Computed values

When (101̄0) cleavage through a layer of substitutional Mn on Al sites in AlN in P6₃mc, No. 186 (wurtzite structure, 1.62 Mn per nm² or 1 per 4 primitive cells of the plane, neutral cell, cut between atomic planes 1.79 Å apart, with Al and N outermost on both sides, with Mn in the crystal before cleaving) is calculated with r2SCAN, the Mn Bader charge is 1.49 e, the shortest Mn-N interatomic distance is 1.918 Å, the μ(Mn) is 3.49 Bohr magnetons and the sheet-normal dilatation is 0.04 Å.